DFT-r2SCAN gives Al on Ge's site next to interstitial O in diamond-cubic Ge [Fd-3m] (at the measured lattice, charge -1, Cs symmetry, atom: the defect's O, with 1 Al and 1 Ge as neighbours) an Al–O–Ge bond angle of 135 degrees.